First-principles data

Calculations on C14H13N3O2 in P-1 with r2SCAN+rVV10 shifted to the HSE06 gap yield an onset of direct absorption at 1 per μm of 4.51 eV, a calculated onset above band gap of 0.04 eV, an onset of direct absorption at 10 per μm of 5.12 eV, a direct absorption at 589 nm of 0.00 per μm and an efficiency of an ideal solar cell 0.5 μm thick by direct absorption of 0.0 %.